Simulation summary

r2SCAN+rVV10 gives the reaction Ru(tmm)(CO)3 → Ru(tmm)(CO)2* + CO* (Ru(tmm)(CO)3 = tricarbonyl(trimethylenemethane)ruthenium) at a full inhibitor layer of aniline (bound by aniline → C6H6N* + ½ H2; 5.4 per nm²) on bare Cu(111) (1.48 nm² cell) (remark: not checked against measurements; a surface atom is drawn up, over an unknown barrier) an adsorbed-product state energy with respect to the isolated reactants of 1.83 eV. r2SCAN meta-GGA predicts that NbReSi [P-62m, #189] (r2SCAN-relaxed structure) has a Fermi velocity averaged over the Fermi surface of 3.00 ×10⁵ m/s. r2SCAN meta-GGA gives B at a vacancy trap on the Sc sublattice of Al₃Sc (scandium trialuminide) [Pm-3m, #221] (B coordination: 4 Al + 1 Sc) (remark: rough, from a coarse k-mesh) a defect relaxation volume of 0.0 Å3. LAK on r2SCAN geometries predicts that an O atom (bonded to 3 In at 2.02 to 2.12 Å) in amorphous InGaZnO₄ with a low mass density of 4.75 g cm⁻³ (non-defective cell, melt-quench realization 3) (remark: such values missed their lab check; a learned potential made the glass) has a nuclear quadrupole coupling constant C_Q of ¹⁷O of 3.41 MHz. r2SCAN meta-GGA gives YCu₂Si₂ [I4/mmm, #139] (remark: not checked against measurements) a ballistic conductance per unit area across the (001) plane of 0.483 ×10¹⁵ S/m², a ballistic conductance per unit area across the (100) plane of 0.460 ×10¹⁵ S/m², a ballistic conductance per unit area across the (110) plane of 0.434 ×10¹⁵ S/m², a ballistic conductance per unit area across the (101) plane of 0.467 ×10¹⁵ S/m², a ballistic conductance per unit area across the (111) plane of 0.441 ×10¹⁵ S/m² and an orientation-averaged ballistic conductance per unit area of 0.469 ×10¹⁵ S/m². r2SCAN on PBEsol geometries predicts that B atoms randomly occupying interstitial sites in Al (aluminum) [Fm-3m, #225] (5.8 defects per 100 lattice sites) has a density of states at the Fermi level of 0.37 states/(eV atom). DD-PBE0 predicts that missing oxygen atom in amorphous In-Ga oxide with an In-to-Ga atomic ratio of 1:2 (simulation cell of 180 atoms, sample ID 4, Fermi level at the conduction band bottom, energies vs. ½O₂) (remark: a learned potential made the glass; not checked against measurements; corrected for the glass's own relaxation) has a sum of the lowest formation energy and the long-range migration barrier, charge +2 of 4.73 eV. r2SCAN-D4//ωB97X-D3(BJ) gives the gas-phase electron-impact dissociative ionization e + GeHI₂ → GeHI⁺ + I + 2e (remark: not checked against measurements) a reaction threshold energy from thermochemistry at 0 K of 10.43 eV. HSE06 hybrid DFT predicts that Au(Si) in β-silicon nitride (charge 0, spin 1/2, about C1 symmetry, nucleus: N with 3 Si at 1.73 to 1.74 Å, 2.67 Å from the atom with the most spin) (remark: the ground state is unsure) has an atomic p spin population ρ_p (PAW sphere) of 0.021 electrons. transition-state theory on optB88-vdW//r2SCAN+rVV10 predicts that the reaction MoOCl4 → MoOCl3* + Cl* at a full inhibitor layer of aniline (bound by aniline → C6H6N* + ½ H2; 4.5 per nm²), less one molecule per cell, on bare TiN(100) surface (at a gas pressure of 10 Pa, in a 1.78 nm² simulation cell) (remark: not checked against measurements; the product can fall back, so it assumes a further step that takes 1 s; with estimated vibrations) has a log10 of the site-normalised net rate (s⁻¹) at 250 °C, parallel reactions not considered of -4.9, a log10 of the site-normalised net rate (s⁻¹) at 400 °C, parallel reactions not considered of -3.7 and a log10 of the site-normalised net rate (s⁻¹) at 550 °C, parallel reactions not considered of -2.9. HSE06 hybrid DFT predicts that a nearest-neighbor Ge(Si)–Zn(Si) pair in c-silicon (charge -1, spin 1/2, about Cs symmetry, nucleus: Si with 4 Si at 2.35 to 2.36 Å, 5.95 Å from the atom with the most spin, mean of 2 alike) (remark: sensitive to the k-mesh; the isotropic part lacks core polarization) has an eigenvalue of A(²⁹Si) closest to zero of -8.86 MHz, a median-magnitude eigenvalue of A(²⁹Si) of -9.30 MHz and a largest-magnitude principal value of the ²⁹Si hyperfine tensor of -21.0 MHz. LAK on r2SCAN geometries predicts that an In atom (bonded to 5 O; 3.45 Å from the defect) at an O vacancy holding one H (charge +1; as H on metal; the missing O was bonded to 1 In, 1 Ga and 1 Zn; nearest metals Ga at 1.8 Å, In at 2.0 Å, Zn at 2.8 Å, In at 3.4 Å and Zn at 3.7 Å) in amorphous oxide with a metal composition of In:Ga:Zn = 5:1:6 (remark: such values missed their lab check, which had only other elements; a learned potential made the glass) has a C_Q(¹¹⁵In) of -207 MHz. DFT (PBEsol) gives Ni₃Sn₄ [C2/m, #12] (r²SCAN geometry, b < c < a setting) a Fermi velocity averaged over the Fermi surface of 6.69 ×10⁵ m/s. r2SCAN on r2SCAN+rVV10 geometries gives one Ar atom in amorphous Si₄₀C₄₄H₆₀ (SiC:H, [H] = 42 at.%) (at the bottleneck of one simulation cell, centered 1.6 Å from the nearest atom of the unperturbed glass, shortest guest–host contact Ar···H 2.02 Å) (remark: not checked against measurements; the glass is a bond-switching model) a permeation barrier (highest point on the lowest-barrier path through the glass, relative to the free gas) of 1.59 eV and an energy barrier for diffusion along the easiest path through the glass (highest point minus lowest-energy site) of 1.30 eV. PW6B95-D3(BJ)//ωB97X-D3(BJ) predicts that the gas-phase protolysis Co(acac)2 + HCOOH → Co(HCOO)(acac) + Hacac (Hacac: acetylacetone (enol), acac: acetylacetonate) (remark: the same calculation in ωB97M-V missed its lab check on transition metals' reaction enthalpies) has an enthalpy of reaction at 298 K of 36.1 kJ mol⁻¹. scalar-relativistic r2SCAN predicts that an isolated pair of neutral Li and Ti atoms (lowest electronic state found, the interaction energy over the bare nuclei's repulsion) (remark: not checked against measurements; r2SCAN's free Ti atom has a configuration that isn't the lowest in CCSD(T)) has a φ(r = 0.5 Å) of 0.0982, a φ(r = 0.6 Å) of 0.0721, a φ(r = 0.7 Å) of 0.0538, a φ(r = 0.8 Å) of 0.0396, a φ(r = 0.9 Å) of 0.0285 and a φ(r = 1 Å) of 0.0203. DFT (PBEsol) predicts that Cl on the Sc site at the coincidence interface between Al₃Sc(111) and O-terminated α-quartz SiO₂(0001) (one solute per 0.87 nm² of interface, lattice-matched at 3:4 surface cells with a 30° twist, mismatch strain of 1.7% and 1.7% taken up by SiO₂) (remark: not checked against measurements; an idealized interface, with no sites tried inside the SiO2; the partner has distorted; a lower structure may exist; the solute relaxes over 1 Å off that site) has a ΔE_seg for the lowest-energy segregation site, bulk Al₃Sc substitutional reference (negative = attractive) of -3.24 eV. LAK on r2SCAN geometries predicts that a Zn atom (bonded to 4 O; 2.71 Å from the defect) at interstitial H (charge -1; as a hydroxyl; nearest metals Ga at 2.3 Å, Zn at 2.4 Å, Zn at 2.7 Å, Zn at 2.8 Å and In at 3.0 Å) in amorphous oxide with a metal composition of In:Ga:Zn = 1:3:6 (remark: such values missed their lab check; a learned potential made the glass; metals trap two of the electrons, and in HSE06 such forms are almost never as stable as charge +1) has a QCC C_Q for Zn-67 of 27.2 MHz. r2SCAN+rVV10//rev-vdW-DF2 predicts that the reaction CH3CH(CH)NC(CH3)O* → CH3CH(C)NC(CH3)O* + H* on Co(0001) (remark: not checked against measurements) has a Δ_rE for separately adsorbed species of 0.07 eV. DD-PBE0 on HSE06 geometries gives a nearest-neighbor Al(Ga)–Oᵢ pair in beta-gallium(III) oxide [C2/m, #12] (charge -1, spin 1/2, on the Ga site with 6 O at a mean 2.00 Å, about C1 symmetry, nucleus: Ga with 6 O at 1.93 to 2.15 Å, 2.54 Å from the atom with the most spin) (remark: this charge is never the stable one; the isotropic part lacks core polarization) a Fermi contact term for ⁶⁹Ga of -31.0 MHz and an axial hyperfine coupling constant b of ⁶⁹Ga (with A∥ = a + 2b) of -0.85 MHz. rev-vdW-DF2//r2SCAN+rVV10 gives the reaction Ga(CH3)3(g) + H* → Ga(CH3)2* + CH4(g) (exchange with a surface group; the molecule's C atom bonds to the surface group's H atom, and the rest of the molecule stays on the surface) at a surface P atom on H-capped InP(001)-2×2 (one hydrogen atom per dimer, 1.39 nm² surface cell) (remark: not checked against measurements) an adsorption energy before reaction (negative if bound) of -0.81 eV, a net reaction energy including product desorption, from separated reactants to separated products of -1.02 eV, a product-complex energy relative to the separated reactants (products adsorbed, not yet desorbed) of -1.18 eV and a desorption energy of the volatile product of 0.16 eV. harmonic transition-state theory on optB88-vdW//rev-vdW-DF2 predicts that the reaction RuCl₂(CO)* → RuCl₂* + CO* on Ru/Si-terminated CsCl-type RuSi(110) (remark: the same calculation in rev-vdW-DF2 missed its lab check on barriers) has a log10 k_f(200 °C) in s⁻¹ of 2.3, a log10 k_f(300 °C) in s⁻¹ of 4.1, a log10 k_f(400 °C) in s⁻¹ of 5.4 and a lg(k_rev/s⁻¹) at 300 °C, site-normalised, unit coverages of 2.3. HSE06 + Boltzmann transport with a constant mean free path predicts that LaPdSb [P63/mmc] (r2SCAN structure) (remark: the same calculation in r2SCAN missed its lab check; without dispersion, so weakly bound layers or chains may lie too far apart; its Fermi surface is small, so slight doping could change this greatly; so anisotropic that a polycrystal's value can lie far from the mean) has a 1/(e·abs(mean R_H)) at 295 K of 0.854 ×10²² cm⁻³ and a Hall mobility per nanometre of carrier mean free path (T = 295 K) of 0.467 cm²/Vs. transition-state theory on HSE06-D3(BJ)//r2SCAN+rVV10 gives the reaction H2(g) → H* + H* (dissociative adsorption; H goes to the Ga adatom and H to the Ga rest atom) at an adatom and the nearest rest atom (bare Ga and bare Ga) on clean GaN(0001) with a 2×2 Ga-adatom reconstruction (1.05 nm² simulation cell) (remark: r2SCAN+rVV10 missed its lab check on barriers) a log10 r (r in s⁻¹ per free site), from the gas phase at 1 Torr and 700 °C of 3.0, a log10 r (r in s⁻¹ per free site), from the gas phase at 1 Torr and 900 °C of 3.2 and a log10 r (r in s⁻¹ per free site), from the gas phase at 1 Torr and 1100 °C of 3.3. binary-encounter-Bethe (BEB) theory on Hartree-Fock orbitals with an ωB97M-V threshold gives gaseous Zr(NEtMe) (name: (ethylmethylamido)zirconium) (remark: not checked against measurements; Hartree-Fock's electronic state may differ from DFT's; a ground state's spin is unsure) a 50 eV total electron ionisation (EI) cross-section of 16.0 Å², a 70 eV total electron ionisation (EI) cross-section of 16.3 Å², a 100 eV total electron ionisation (EI) cross-section of 15.5 Å², a 200 eV total electron ionisation (EI) cross-section of 11.9 Å², a 500 eV total electron ionisation (EI) cross-section of 6.90 Å² and a 1000 eV total electron ionisation (EI) cross-section of 4.16 Å². transition-state theory on PBEsol gives Ru/Rh(2 ML)/Ir(111) (single adatom, pseudomorphic film) (remark: not checked against measurements; functionals disagree on its spin; the added element's arrangement is assumed) a Γ_hop per path in the easiest direction at 25 °C of 1.1e+06 s⁻¹, a Γ_hop per path in the easiest direction at 100 °C of 2.3e+07 s⁻¹, a Γ_hop per path in the easiest direction at 250 °C of 7.4e+08 s⁻¹ and a Γ_hop per path in the easiest direction at 400 °C of 5.1e+09 s⁻¹. PBEsol ΔSCF on HSE06 geometries gives an O atom (bonded to 3 Al at 1.74 to 1.93 Å; 2.8 Å from the defect's centre; 3.5 Å into the amorphous Al2O3 from the interface) at an O vacancy (charge 0; 5.4 Å into the amorphous Al2O3 from the interface) in a stack of amorphous Al2O3 on β-Ga2O3(-201) (remark: atoms' shifts narrowly missed their lab check; one small model of the interface; the glass has partly ordered; includes this model's interface dipole) a core-level O 1s binding-energy shift (relative to the mean line inside the β-Ga2O3 without the defect) of -0.27 eV, an initial-state part of the O 1s shift (relative to the mean line inside the β-Ga2O3 without the defect) of -1.14 eV and a final-state (screening) part of the O 1s shift (relative to the mean line inside the β-Ga2O3 without the defect) of 0.87 eV. LAK predicts that Lu₂Ni₂Al [Immm, #71] (r²SCAN geometry, a < b < c setting) has a ballistic conductance per unit area across the (111) plane of 0.597 ×10¹⁵ S/m². RPBE on rescaled rev-vdW-DF2 geometries gives one sulfur atom incorporated on the nickel sublattice of NiAl at 2.1 Å below the Al/Ni-terminated (110) face (remark: the same calculation in rev-vdW-DF2 missed its lab check on pure metals) a substitution energy E_sub with μ_S = E(H₂S) − E(H₂) in the gas phase and μ_Ni from FM bulk Ni of 2.36 eV and a segregation energy E_seg with respect to the same type of site at a depth of 4.2 Å (negative if this site is favoured) of -0.53 eV. ωB97M-V//ωB97X-D3(BJ) gives the gas-phase dissociative electron attachment e⁻ + In(OH)3 → In(OH)2⁻ + OH (remark: not checked against measurements) a reaction threshold energy from thermochemistry at 0 K of 1.12 eV. LAK + defect scattering theory gives off-center P_Zr in ZrSi₂ (zirconium disilicide) [Cmcm, #63] (remark: not checked against measurements) a direction-averaged residual resistivity per atomic percent in the dilute limit of 34.1 μΩ cm per at.%. a collision-limit estimate on ωB97M(2)//PBE0-D3(BJ) predicts that the gas-phase reaction Sc(OSiMe3)3 → Sc(OSiMe3)2 + OSiMe3 (remark: not checked against measurements) has an upper-bound log10 k(p→∞) at 200 °C, with k in s⁻¹ of -42.7, an upper-bound log10 k(p→∞) at 300 °C, with k in s⁻¹ of -32.0 and an upper-bound log10 k(p→∞) at 400 °C, with k in s⁻¹ of -24.5.